Computed values

HSE06-D3(BJ)//r2SCAN+rVV10 predicts that the reaction O-Mn(iPr-amd)* + NH3 → O-Mn(NH2)* + HiPr-amd (co-reactant's ligand exchange; following O-H* + Mn(iPr-amd)2 → O-Mn(iPr-amd)* + HiPr-amd; the grafted Mn is bonded to one O and one OH of the surface; iPr-amd = N,N'-diisopropylacetamidinato) on α-cristobalite SiO2(101) with 4.9 single silanols per nm² (1.63 nm² cell) (remark: not checked against measurements; includes a rearrangement after desorption; other bonds change too) has an energy needed to release the adsorbed product into the gas phase of -0.05 eV.

RPBE on r2SCAN geometries gives a Cd_Nb center in hexagonal niobium disilicide (space group P6222, No. 180) (remark: not checked against measurements) a dissolution energy of Cd with elemental bulk Cd and Nb as reference states of 4.33 eV.

HSE06 gives the C_Ge–N_Ge complex in diamond-cubic germanium (at the measured lattice, charge 0, spin 1/2, about C3v symmetry, nucleus: Ge with 4 Ge at 2.44 to 2.47 Å, 3.54 Å from the atom with the most spin, mean of 3 alike) a N↑ − N↓ in the atom's Voronoi cell of 0.042 electrons, a s contribution to the site's PAW-sphere spin magnetisation of 0.005 electrons, an atomic p spin population ρ_p (PAW sphere) of 0.024 electrons and a d-orbital spin population in the atom's PAW sphere of 0.001 electrons.

HSE06 gives Nb on Hf's site next to Sr on Hf's site in monoclinic HfO2 (space group P21/c) (charge 0, spin 1/2, about C1 symmetry, nucleus: Nb with 7 O at 1.83 to 2.27 Å, part of the defect, 3.87 Å from the atom with the most spin) (remark: transition-metal guests' couplings missed their lab check; this charge is never the stable one) a ⁹³Nb isotropic hyperfine coupling constant of -0.28 MHz and an axial part (A∥ − A_iso)/2 of the niobium-93 hyperfine tensor of 0.23 MHz.

HSE06 ΔSCF gives an O atom (bonded to 3 Al at 1.78 to 1.84 Å; 2.5 Å from the defect's centre; 5.3 Å into the amorphous Al2O3 from the interface) at an O vacancy (charge 0; 5.2 Å into the amorphous Al2O3 from the interface) in a stack of amorphous Al2O3 on amorphous SiO2 (remark: atoms' shifts narrowly missed their lab check; one small model of the interface) an O 1s chemical shift from the average binding energy in the bulk-like region of the amorphous Al2O3 in the absence of the defect of -0.18 eV.

HSE06 predicts that free-standing 2H-WTe2 monolayer with an adsorbed Cl atom (remark: such sites, shapes and spins missed their lab check) has a Cl height above the top atomic layer in charge state 0 of 2.42 Å, a Bader charge on Cl (q = 0) of -0.52 e, a net spin magnetic moment (q = -1) of 0.0 Bohr magnetons, a nearest-neighbour Cl–Te distance in charge state -1 of 3.20 Å, a Cl height above the top atomic layer in charge state -1 of 2.49 Å and a Bader charge on Cl (q = -1) of -0.77 e.

rev-vdW-DF2 gives SiH2Cl2 adsorbed on Si-terminated CoSi2(111) precovered with 3.4 (EtCp) per nm² (periodic surface cell of 1.49 square nanometres) (remark: the layer has a lower arrangement that the search missed) a Cl–Si bond length in the adsorbate of 2.06 Å and a Si–H bond length in the adsorbate of 1.48 Å.

r2SCAN+rVV10 gives nickel cluster (n = 2) on a monolayer MoTe2 support (lowest in energy among the heaped or upright isomers) (remark: an atom lies within the surface) a minimum Ni–Ni distance within the cluster of 2.21 Å, a d_min to surface Te of 2.35 Å, a Σq_Bader over the cluster atoms of -0.58 e, a total Hirshfeld spin moment of the cluster of 0.0 Bohr magnetons and a cluster–substrate binding energy excluding the relaxation of the detached cluster (positive = bound) of 5.10 eV.

PBEsol ΔSCF on r2SCAN+rVV10 geometries gives a Cl atom (in ClH2Si; bonded to Si) of reacted SiH2Cl2 (split into ClH2Si (on As) and Cl (on Ga)) on bare In0.5Ga0.5As(110) (coverage 0.69 per nm²) (remark: its lab check passed, but had no case like this; the alloy is an ordered stand-in; other products may be lower) a BE(Cl 2p3/2) relative to E_vac of the surface prior to adsorption (single-line experimental calibration) of 204.75 eV.

LAK on r2SCAN geometries predicts that an O atom (bonded to 1 Ga and 2 Zn; 2.99 Å from the defect) at two interstitial H from a split H2 (charge 0; as one H on metal and a hydroxyl; the metals nearest to either H are Zn at 1.7 Å, Zn at 1.7 Å, Zn at 2.3 Å, Ga at 2.4 Å and Ga at 2.6 Å) in low-density amorphous InGaZnO4 (5.53 g/cm³) (remark: such values missed their lab check; a learned potential made the glass) has a C_Q(¹⁷O) of 4.43 MHz.

HSE06 gives a vanadium substitutional on Pb in macedonite (lead titanate) (remark: this method missed its lab check) a highest stable defect charge state of 3 e and a lowest stable charge state of -1 e.

HSE06 gives the C_O–La_Zr complex in ordered Hf0.5Zr0.5O2 (space group Pc, No. 7) (atomically ordered alloy, global-minimum geometry for each charge state q) (remark: not checked against measurements) a V_rel (q = 0) of 15.7 Å3.

RPBE on r2SCAN geometries predicts that a Zn_Ni center in trigonal Ni2Al3 (space group P-3m1, No. 164) (rich limits from the elemental reference phases or the onset of spontaneous vacancy formation, neglecting secondary compound phases) (remark: not checked against measurements) has a Zn impurity formation energy in the Ni-rich limit, referenced to bulk Zn of 1.40 eV and a Zn impurity formation energy in the Al-rich limit, referenced to bulk Zn of -0.09 eV.

r2SCAN with HSE06 band edges gives Gd on Pb's site in PbZrO3 (space group Pbam) (on the 4h site with 8 O neighbours at a mean 2.73 Å, with the pure elements as reservoirs) (remark: the guest's 4f shell is frozen; not checked against measurements) an E_form (E_F at midgap) of -5.75 eV and a stable charge state q at midgap E_F of 1 e.

r2SCAN on HSE06 geometries gives the Li_Mg–N_O complex in B1 magnesium oxide (charge +1, spin 1/2, about C1 symmetry, nucleus: Mg with 5 O at 2.04 to 2.12 Å and 1 N at 2.32 Å, 2.32 Å from the atom with the most spin, mean of 2 alike) (remark: this charge is never the stable one) a ²⁵Mg NQCC of 6.14 MHz and a N↑ − N↓ in the atom's Voronoi cell of 0.024 electrons.

r2SCAN+rVV10 predicts that the reaction Si-F + H2S → Si-SH + HF of one molecule with one Si-F bond in fluorosilicate glass (SiOF) with 7% F (modelled as Si36F8O68) (at one 1.58 Å bond picked as typical, with the attacked Si bonded to F at 1.58, O at 1.61, O at 1.61 and O at 1.61 Å, and the leaving F to 1 Si, before the molecule comes) (remark: the glass is a bond-switching model) has a QTAIM charge of the attacked Si center of 3.28 e and an atoms-in-molecules (AIM) net charge of the leaving fluorine of -0.84 e.